With DFT (r2SCAN), we obtain for TaSrRbO4 (P2_1/m) a closest Ta–O contact distance of 1.83 Å, a closest Sr–O contact distance of 2.46 Å and a closest Rb–O contact distance of 2.77 Å.
With r2SCAN+U, we obtain for Fe3As2O16 (P1) a shortest O–O distance of 1.20 Å, a closest As–O contact distance of 1.67 Å and a closest Fe–O contact distance of 1.86 Å.
With r2SCAN+rVV10, we obtain for C6H26N4O10S2 (P-1) a closest H–O contact distance of 0.98 Å, a closest H–N contact distance of 1.03 Å, a closest C–H contact distance of 1.09 Å and a closest O–S contact distance of 1.47 Å.
Calculations on LaMg2NbN4 (Pmn21) with DFT (r2SCAN) yield a closest Nb–N contact distance of 1.94 Å, a closest Mg–N contact distance of 2.08 Å and a closest La–N contact distance of 2.38 Å.
Calculations on ZnCa2Ge (P2_1/m) with DFT (r2SCAN) yield a closest Zn–Ge contact distance of 2.66 Å and a closest Ca–Zn contact distance of 3.07 Å.
With DFT (r2SCAN), we obtain for YYb3S6 (P2_1/m) a closest Yb–S contact distance of 2.63 Å and a closest Y–S contact distance of 2.80 Å.
With r2SCAN+rVV10, we obtain for Ag2SbTeSe2 (Cmc2_1) a closest Sb–Se contact distance of 2.58 Å, a closest Ag–Se contact distance of 2.61 Å and a closest Ag–Te contact distance of 2.77 Å.
With DFT (r2SCAN), we obtain for CrFe4Al3 (P4/mmm) a closest Cr–Fe contact distance of 2.46 Å and a closest Fe–Al contact distance of 2.51 Å.
Calculations on MgSrRbI5 (C2/c) with r2SCAN+rVV10 yield a closest Mg–I contact distance of 2.72 Å, a closest Sr–I contact distance of 3.15 Å and a closest Rb–I contact distance of 3.56 Å.
With DFT (r2SCAN), we obtain for ABW-type LiZnPO4·H2O a closest H–O contact distance of 0.97 Å, a closest P–O contact distance of 1.54 Å, a closest Li–O contact distance of 1.92 Å and a closest Zn–O contact distance of 1.92 Å.
With DFT (r2SCAN), we obtain for K2BaC2O6 (R-3m) a closest C–O contact distance of 1.29 Å, a closest Ba–O contact distance of 2.64 Å and a closest K–O contact distance of 2.89 Å.
Calculations on AuLaSe (P4/nmm) with r2SCAN+rVV10 yield a shortest Au–Au distance of 2.98 Å and a closest La–Se contact distance of 3.06 Å.
Calculations on AuBiO3 (Cmcm) with DFT (r2SCAN) yield a closest Au–O contact distance of 1.98 Å and a closest Bi–O contact distance of 2.42 Å.
With DFT (r2SCAN), we obtain for NiLa2Si (R3m) a closest Ni–Si contact distance of 2.40 Å, a closest La–Ni contact distance of 3.00 Å and a closest La–Si contact distance of 3.01 Å.
Calculations on AlInMgO4 (P4_122) with DFT (r2SCAN) yield a closest Al–O contact distance of 1.90 Å, a closest In–O contact distance of 2.04 Å and a closest Mg–O contact distance of 2.06 Å.
With DFT (r2SCAN), we obtain for glaserite-type V2TmK3O8 a closest V–O contact distance of 1.64 Å, a closest Tm–O contact distance of 2.20 Å and a closest K–O contact distance of 2.55 Å.
Calculations on NaLuAs2O7 (C2) with DFT (r2SCAN) yield a closest As–O contact distance of 1.66 Å, a closest Lu–O contact distance of 2.17 Å and a closest Na–O contact distance of 2.32 Å.
Calculations on ZnAcGeH (P3m1) with DFT (r2SCAN) yield a closest Zn–H contact distance of 1.84 Å, a closest Zn–Ge contact distance of 2.52 Å and a closest Ac–H contact distance of 2.53 Å.
Calculations on Au6PtMg5 (Immm) with DFT (r2SCAN) yield a closest Mg–Au contact distance of 2.72 Å and a closest Pt–Au contact distance of 2.89 Å.
With DFT (r2SCAN), we obtain for Hf2In2C (R-3m) a closest Hf–C contact distance of 2.27 Å and a shortest In–In distance of 2.80 Å.
Calculations on RhNi2P (Cmcm) with DFT (r2SCAN) yield a closest Ni–P contact distance of 2.24 Å and a closest Rh–P contact distance of 2.36 Å.
Calculations on ScSi3 (Cmcm) with DFT (r2SCAN) yield a shortest Si–Si distance of 2.35 Å and a closest Sc–Si contact distance of 2.76 Å.
Calculations on BiSn3Ag4Ba2 (P-4m2) with DFT (r2SCAN) yield a closest Ag–Sn contact distance of 2.76 Å, a closest Ag–Bi contact distance of 2.93 Å and a closest Ba–Ag contact distance of 3.70 Å.
Calculations on V4WMo5 (P4/mmm) with DFT (r2SCAN) yield a closest V–Mo contact distance of 2.66 Å and a closest W–Mo contact distance of 2.70 Å.
Calculations on In5Mn2Nb4 (P2/m) with DFT (r2SCAN) yield a closest Nb–Mn contact distance of 2.50 Å, a closest Mn–In contact distance of 2.77 Å and a shortest In–In distance of 2.93 Å.
With r2SCAN+rVV10, we obtain for ScUPo3 (Cmcm) a closest Sc–Po contact distance of 2.91 Å and a closest U–Po contact distance of 3.24 Å.
With DFT (r2SCAN), we obtain for In9Au11 (C2/m) a closest Au–In contact distance of 2.71 Å and a shortest Au–Au distance of 2.77 Å.
With DFT (r2SCAN), we obtain for PuMn4S8 (R-3m) a closest Mn–S contact distance of 2.40 Å and a closest Pu–S contact distance of 2.75 Å.
Calculations on Ba6Ca6MgC13O39 (R3) with DFT (r2SCAN) yield a closest C–O contact distance of 1.28 Å, a closest Mg–O contact distance of 2.05 Å, a closest Ca–O contact distance of 2.35 Å and a closest Ba–O contact distance of 2.67 Å.
Calculations on Zr3Pt (Pm-3n) with DFT (r2SCAN) yield a shortest Zr–Zr distance of 2.72 Å and a closest Zr–Pt contact distance of 3.04 Å.
With DFT (r2SCAN), we obtain for BiSc6As2P3 (C2/m) a closest Sc–P contact distance of 2.60 Å, a closest Sc–As contact distance of 2.73 Å and a closest Sc–Bi contact distance of 2.88 Å.
With DFT (r2SCAN), we obtain for Cu2IrMg3 (P-3m1) a closest Mg–Cu contact distance of 2.63 Å and a closest Mg–Ir contact distance of 2.67 Å.